Simulation summary

aqueous [CrF3(OH)2(H2O)]²⁻, octahedral, quartet by ωB97M-V/SMD//B3LYP-D4 with no outer waters → lowest Wiberg bond order from Cr to F 0.35, highest Wiberg bond order from Cr to F 0.40, lowest Wiberg bond order from Cr to hydroxide 0.47, highest Wiberg bond order from Cr to hydroxide 0.53, Wiberg bond order from Cr to water 0.20
[CrF5(OH)] (solvent: water), octahedral, singlet by ωB97M-V/SMD//B3LYP-D4 with no outer waters → lowest Wiberg bond order from Cr to F 0.74, highest Wiberg bond order from Cr to F 0.81, Wiberg bond order from Cr to hydroxide 1.39